Calculated properties

NiZnF4 (space group I-4) / PET-OMat-S (machine-learned potential) (remark: without LO-TO splitting) / highest-frequency Γ mode without LO–TO splitting: 521 1/cm
Mo<sub>2</sub>V (space group #12) / DFT (r2SCAN) (remark: without LO-TO splitting) / highest-frequency Γ mode without LO–TO splitting: 283 1/cm